* YZrMn2C2 [P-4m2], (113) surface: r²SCAN+rVV10 surface energy 1.95 J/m2
* Zn2MnO3 [Cm], (110) surface: r²SCAN+U surface energy 1.13 J/m2
* calcium lanthanum germanide Ca₂La₃Ge₅ [Cmcm]: r²SCAN density 5.44 g/cm³, energy above competing phases 44 meV/atom, cohesive energy 4.38 eV/atom, states at Fermi level 0.49 per eV per atom
* NiPd8Be7 [Pm-3m]: r²SCAN density 8.89 g/cm³, cohesive energy 4.49 eV/atom, states at Fermi level 0.313 per eV per atom
* iron indium iridium sulfide FeInIrS₅ [C2/m]: r²SCAN+rVV10 net moment 0.00 μB/atom
* iron molybdenum oxide FeMoO₃ [R-3]: r²SCAN+U density 5.65 g/cm³, energy above competing phases 44 meV/atom
* Rb₃Y₂(AsO₄)₃ [R-3c]: r²SCAN bulk modulus 67 GPa
* MgGeTeO₆ [P321]: r²SCAN+U+rVV10 density 5.72 g/cm³